Computed values

the ionizing electron collision that splits a free HfS molecule to give S + Hf⁺ + 2e was studied in B2GP-PLYP-D3(BJ)//ωB97X-D3(BJ) (remark: not checked against measurements; includes a large, rough spin-orbit shift; an atom's spin-orbit lowering may be too small), where its thermochemical threshold energy at 0 K equals 12.59 eV. Within B2GP-PLYP-D3(BJ)//ωB97X-D3(BJ), the gas-phase dissociative electron attachment e⁻ + HNiPr2 → (CH3)2CHNHCH(CH2)CH3 + H⁻ (parent molecule: diisopropylamine) (remark: not checked against measurements) is found to have a thermochemical threshold energy at 0 K of 3.71 eV. dissociative electron capture by CF3CHFCHF2 in the gas phase giving CF3CHF + CHF2⁻ (parent molecule: 1,1,1,2,3,3-hexafluoropropane) was studied in PBE0-D3(BJ)//ωB97X-D3(BJ) (remark: not checked against measurements), where its thermochemical threshold energy at 0 K equals 3.20 eV. the gas-phase dissociative ionization e⁻ + c-C5H10 → C5H9 (SMILES [CH]1CCCC1) + H⁺ + 2 e⁻ (parent molecule: cyclopentane) was studied in B2GP-PLYP-D3(BJ)//ωB97X-D3(BJ) (remark: this method's mean absolute error is over its lab check's limit), where its thermochemical threshold energy at 0 K equals 17.56 eV. the reaction TaCl4(NH2)(g) + e⁻ → TaCl3(NH2)⁺(g) + Cl(g) + 2e⁻ was studied in ωB97M-V//ωB97X-D3(BJ) (remark: not checked against measurements), where its thermochemical threshold energy at 0 K equals 10.64 eV. the gas-phase dissociative ionization e⁻ + InMe(SiH3) → In(SiH3) + CH3⁺ + 2 e⁻ was studied in CCSD(T)//ωB97X-D3(BJ) (remark: not checked against measurements), where its thermochemical threshold energy at 0 K equals 11.00 eV. the DEA reaction of an isolated Cr(OH) molecule yielding Cr⁻ and neutral OH was studied in r2SCAN-D4//ωB97X-D3(BJ) (remark: not checked against measurements), where its thermochemical threshold energy at 0 K equals 3.29 eV. Within ωB97M-V//ωB97X-D3(BJ), the gas-phase electron-impact dissociative ionization SiCl2(C2H4) + e⁻ → SiCl(C2H4)⁺ (rearranged) + Cl + 2e⁻ (remark: not checked against measurements) is found to have a thermochemical threshold energy at 0 K of 11.63 eV. Within CCSD(T)//ωB97X-D3(BJ), the gas-phase dissociative ionization e⁻ + AgCl(CNMe) → Ag(CNMe)⁺ + Cl + 2 e⁻ (CNMe: methyl isocyanide) (remark: not checked against measurements) is found to have a thermochemical threshold energy at 0 K of 9.97 eV. Within r2SCAN-D4//ωB97X-D3(BJ), the gas-phase dissociative ionization e⁻ + iPr-amd → (CH3)2CHNC(CH3)NC(CH3)2 + H⁺ + 2 e⁻ (parent molecule: the neutral radical of the N,N'-diisopropylacetamidinato ligand) (remark: not checked against measurements) is found to have a thermochemical threshold energy at 0 K of 15.07 eV. the gas-phase ion-pair formation e⁻ + SnMe2(iPr) → SnMe(iPr)⁺ + CH3⁻ + e⁻ was studied in r2SCAN-D4//ωB97X-D3(BJ) (remark: not checked against measurements), where its thermochemical threshold energy at 0 K equals 8.93 eV. Within CCSD(T)//ωB97X-D3(BJ), the gas-phase dissociative ionization e⁻ + ZrMeCl3 → ZrCl3⁺ + CH3 + 2 e⁻ (remark: not checked against measurements) is found to have a thermochemical threshold energy at 0 K of 10.88 eV. the gas-phase ion-pair dissociation e⁻ + PdBr2 → PdBr⁺ + Br⁻ + e⁻ was studied in ωB97M-V//ωB97X-D3(BJ) (remark: not checked against measurements), where its thermochemical threshold energy at 0 K equals 7.60 eV. the dissociative (e,2e) reaction of gas-phase HNO3 leading to neutral NO3 and the H⁺ ion (parent molecule: nitric acid) was studied in B2GP-PLYP-D3(BJ)//ωB97X-D3(BJ) (remark: this method's mean absolute error is over its lab check's limit), where its thermochemical threshold energy at 0 K equals 17.88 eV. Within PBE0-D3(BJ)//ωB97X-D3(BJ), the gas-phase dissociative electron attachment e⁻ + SiCl3(NEtMe) → SiCl2(NEtMe) + Cl⁻ (remark: not checked against measurements) is found to have a thermochemical threshold energy at 0 K of 1.09 eV. the gas-phase dissociative ionization e⁻ + AlH(nBu) → AlH + nBu⁺ (rearranged) + 2 e⁻ was studied in B2GP-PLYP-D3(BJ)//ωB97X-D3(BJ) (remark: not checked against measurements), where its thermochemical threshold energy at 0 K equals 8.81 eV. Within ωB97M-V//ωB97X-D3(BJ), the gas-phase ion-pair formation e⁻ + B(vinyl) → B⁺ + C2H3⁻ + e⁻ (remark: not checked against measurements) is found to have a thermochemical threshold energy at 0 K of 11.89 eV. Within B2GP-PLYP-D3(BJ)//ωB97X-D3(BJ), the gas-phase dissociative electron attachment e⁻ + NH2I → NH2⁻ + I (remark: not checked against measurements) is found to have a thermochemical threshold energy at 0 K of 1.08 eV. Within r2SCAN-D4//ωB97X-D3(BJ), the gas-phase dissociative electron attachment e⁻ + 1,3,5-C6H3F3 → C6H2F3⁻ (SMILES Fc1[c]c(F)cc(F)c1) + H (parent molecule: 1,3,5-trifluorobenzene) (remark: not checked against measurements) is found to have a thermochemical threshold energy at 0 K of 2.44 eV. Within PBE0-D3(BJ)//ωB97X-D3(BJ), the gas-phase dissociative ionization e⁻ + HfH(NMe2) → HfH⁺ + NMe2 + 2 e⁻ (remark: not checked against measurements; the spin-orbit correction may lower a closed shell slightly too much) is found to have a thermochemical threshold energy at 0 K of 10.82 eV. the gas-phase dissociative ionization e⁻ + SnCl4(py) → SnCl3(py) + Cl⁺ + 2 e⁻ (py: pyridine) was studied in r2SCAN-D4//ωB97X-D3(BJ) (remark: not checked against measurements), where its thermochemical threshold energy at 0 K equals 16.32 eV. the gas-phase dissociative electron attachment e⁻ + SbCl2(NMe2) → SbCl(NMe2)⁻ + Cl was studied in CCSD(T)//ωB97X-D3(BJ) (remark: not checked against measurements), where its thermochemical threshold energy at 0 K equals 1.91 eV. Within ωB97M-V//ωB97X-D3(BJ), the gas-phase ion-pair formation e⁻ + HOI → IO⁺ + H⁻ + e⁻ (remark: not checked against measurements) is found to have a thermochemical threshold energy at 0 K of 13.19 eV. the gas-phase dissociative electron attachment e⁻ + SeH(SiMe3) → SeH⁻ + SiMe3 was studied in B2GP-PLYP-D3(BJ)//ωB97X-D3(BJ) (remark: not checked against measurements), where its thermochemical threshold energy at 0 K equals 1.45 eV.